Computed values

DD-RSH-CAM run on zinc-blende GaP (F-43m), Ir on Ga's site finished: distance from the Ir atom to its nearest neighbour, P (charge +2) = 2.26 Å, displacement of the Ir atom from the lattice site (charge +2) = 0.07 Å, distance from the Ir atom to its nearest neighbour, P (charge +1) = 2.27 Å, displacement of the Ir atom from the lattice site (charge +1) = 0.04 Å, distance from the Ir atom to its nearest neighbour, P (charge 0) = 2.26 Å, displacement of the Ir atom from the lattice site (charge 0) = 0.21 Å